Simulation summary

r2SCAN gives NaPd3Si2 (space group Imm2) (r2SCAN structure, axes c < a < b) a ballistic conductance per area (across the (111) plane) of 0.264 ×10¹⁵ S/m².

r²SCAN with spin–orbit coupling predicts that the yttrium nickel silicide YNi₄Si (space group Cmmm) (r2SCAN cell and atomic positions, with b > a > c) has a ballistic conductance per area (across the (001) plane) of 0.677 ×10¹⁵ S/m², a ballistic conductance per area (across the (100) plane) of 0.577 ×10¹⁵ S/m², a ballistic conductance per area (across the (010) plane) of 0.725 ×10¹⁵ S/m², a ballistic conductance per area (across the (110) plane) of 0.608 ×10¹⁵ S/m², a ballistic conductance per area (across the (101) plane) of 0.643 ×10¹⁵ S/m² and a ballistic conductance per area (across the (011) plane) of 0.714 ×10¹⁵ S/m².

PBEsol gives NbNiGe (space group Pnma) (r2SCAN structure, axes b < a < c) a ballistic conductance per area (across the (111) plane) of 0.365 ×10¹⁵ S/m².

r2SCAN predicts that barium titanium selenide (space group P6₃/mmc) (structure optimized with r2SCAN) (remark: without dispersion, so weakly bound layers or chains may lie too far apart) has a ballistic conductance per area (across the (0001) plane) of 0.0997 ×10¹⁵ S/m², a ballistic conductance per area (across the (10-10) plane) of 0.0525 ×10¹⁵ S/m², a ballistic conductance per area (across the (11-20) plane) of 0.0528 ×10¹⁵ S/m² and a ballistic conductance per area (across the (10-11) plane) of 0.0828 ×10¹⁵ S/m².

r²SCAN with spin–orbit coupling gives BaTl₂ intermetallic (space group P6₃/mmc) (structure optimized with r2SCAN) a ballistic conductance per area (across the (0001) plane) of 0.0388 ×10¹⁵ S/m², a ballistic conductance per area (across the (10-10) plane) of 0.0531 ×10¹⁵ S/m², a ballistic conductance per area (across the (11-20) plane) of 0.0528 ×10¹⁵ S/m² and a ballistic conductance per area (across the (10-11) plane) of 0.0526 ×10¹⁵ S/m².

LAK predicts that the niobium cobalt silicide Nb₄CoSi (space group P4/mcc) (structure optimized with r2SCAN) has a ballistic conductance per area (across the (001) plane) of 0.484 ×10¹⁵ S/m², a ballistic conductance per area (across the (100) plane) of 0.399 ×10¹⁵ S/m², a ballistic conductance per area (across the (110) plane) of 0.407 ×10¹⁵ S/m², a ballistic conductance per area (across the (101) plane) of 0.458 ×10¹⁵ S/m² and a ballistic conductance per area (across the (111) plane) of 0.449 ×10¹⁵ S/m².

r2SCAN gives LiPdGa₂ intermetallic (space group Fm3̄m) (structure optimized with r2SCAN) a ballistic conductance per area (across the (001) plane) of 0.640 ×10¹⁵ S/m², a ballistic conductance per area (across the (110) plane) of 0.650 ×10¹⁵ S/m² and a ballistic conductance per area (across the (111) plane) of 0.678 ×10¹⁵ S/m².

LAK predicts that heazlewoodite (nickel subsulfide) (structure optimized with r2SCAN) has a ballistic conductance per area (across the (0001) plane) of 0.401 ×10¹⁵ S/m², a ballistic conductance per area (across the (10-10) plane) of 0.424 ×10¹⁵ S/m², a ballistic conductance per area (across the (11-20) plane) of 0.424 ×10¹⁵ S/m² and a ballistic conductance per area (across the (10-11) plane) of 0.435 ×10¹⁵ S/m².

r²SCAN with spin–orbit coupling gives LiSnS2 (space group R-3m) (r2SCAN structure) (remark: the lattice has imaginary phonons at 295 K in one or more functionals) a ballistic conductance per area (across the (0001) plane) of 0.347 ×10¹⁵ S/m², a ballistic conductance per area (across the (10-10) plane) of 0.386 ×10¹⁵ S/m², a ballistic conductance per area (across the (11-20) plane) of 0.385 ×10¹⁵ S/m² and a ballistic conductance per area (across the (10-11) plane) of 0.380 ×10¹⁵ S/m².

r²SCAN with spin–orbit coupling gives Ca₃Hg₂ intermetallic (space group P4/mbm) (structure optimized with r2SCAN) a ballistic conductance per area (across the (001) plane) of 0.349 ×10¹⁵ S/m², a ballistic conductance per area (across the (100) plane) of 0.310 ×10¹⁵ S/m², a ballistic conductance per area (across the (110) plane) of 0.319 ×10¹⁵ S/m², a ballistic conductance per area (across the (101) plane) of 0.370 ×10¹⁵ S/m² and a ballistic conductance per area (across the (111) plane) of 0.375 ×10¹⁵ S/m².

PBEsol gives the bismuth palladium oxide Bi₂PdO₄ (space group I4cm) (structure optimized with r2SCAN) (remark: it has a gap, or nearly one, in some functional, so may be no metal) a ballistic conductance per area (across the (001) plane) of 0.142 ×10¹⁵ S/m², a ballistic conductance per area (across the (100) plane) of 0.130 ×10¹⁵ S/m², a ballistic conductance per area (across the (110) plane) of 0.131 ×10¹⁵ S/m², a ballistic conductance per area (across the (101) plane) of 0.146 ×10¹⁵ S/m² and a ballistic conductance per area (across the (111) plane) of 0.148 ×10¹⁵ S/m².

r²SCAN with spin–orbit coupling predicts that the tantalum sulfide Ta₃S₂ (space group Aem2) (r2SCAN cell and atomic positions, with b > a > c) (remark: its Fermi surface is small, so slight doping could change this greatly) has a ballistic conductance per area (across the (111) plane) of 0.0255 ×10¹⁵ S/m².